1. barium gadolinium oxide (BaGd2O3) (P-3m1): HSE06 (remark: not the ground state) formation energy per atom -2.71 eV per atom
2. nickel gallium germanide (Ni4Ga3Ge) (P4/mmm): PBEsol formation energy per atom -0.35 eV per atom